| crystal | space group | method | formation energy from the elements [eV per atom] |
|---|---|---|---|
| HfNbTiN3 | Imm2 | SevenNet-0 (machine-learned potential) | -1.53 |